Computed values

| Crystal | Space group | Case | Functional | Remark | Result |
|---|---|---|---|---|---|
| Li2SnGeSeS3 | No. 8 | - | r2SCAN meta-GGA | - | volume per atom 22.6 Å³ per atom |
| In7AlSb8 | No. 160 | - | PET-MAD-S 1.6+D3(BJ) (machine-learned potential) | - | volume per atom 33.7 Å³ per atom |
| In4Al2NSb5 | No. 6 | - | WC | - | near-Fermi-level density of states (DOS, window half-width ≈ 0.4 eV) 0.175 states/eV per atom |
| ScGaAl2N4 | No. 6 | - | DFT (PBEsol) | - | S-wave velocity of the polycrystalline material 4.492 km s⁻¹; Debye temperature from elastic constants 661.2 K |
| GeSi7 | P3m1 | - | DFT-LDA | - | calculated band gap 0.24 eV |
| Au4CuIn | P3m1 | - | r2SCAN meta-GGA | - | c-axis resistivity–mean free path product 13.42 10⁻¹⁶ Ω m² |
| Se | C2/m | - | PET-OMat-S+D3(BJ) (machine-learned potential) | - | lowest Γ-point phonon frequency excluding acoustic modes (imaginary reported as negative) 26.19 cm⁻¹ |
| Ta4Cr3 | No. 191 | +1.2% uniaxial strain along [0001] | BEEF-vdW | - | volume per atom 15.7 Å³ per atom |
| Cs3KI4 | No. 65 | - | DFT-LDA | - | formation energy -2.06 eV/atom |
| LiIrSe2 | No. 164 | - | MACE-MPA-0 (machine-learned potential) | - | formation energy -0.61 eV/atom |
| Sr2CuZn | Amm2 | - | vdW-DF2 | - | volume per atom 31.7 Å³ per atom |
| La2Cr2O3S2 | No. 139 | - | WC | not the ground state; doubtful: it includes the strain energy of another functional's geometry | formation energy -2.25 eV/atom |
| PdO2 | No. 164 | - | rVV10 | doubtful: it relaxed to a cell whose proportions differ from the given one's by over 8% | bulk elastic modulus 79 GPa |
| Rh3Pt | Pm-3m | - | HSE06 hybrid DFT | doubtful: it includes the strain energy of another functional's geometry | total energy with respect to the I4/mmm structure 3.28 meV/atom |
| Si4GeSn3 | P2 | +2.4% uniaxial strain along [001] | HSE06 hybrid DFT | doubtful | calculated minimum direct band gap 0.205 eV |
| rhombohedral Sb | R-3m | +3% biaxial strain in the (10-10) plane, other dimensions held | r2SCAN+SOC | - | near-Fermi-level density of states (DOS, window half-width ≈ 0.2 eV) 0.067 states/eV per atom |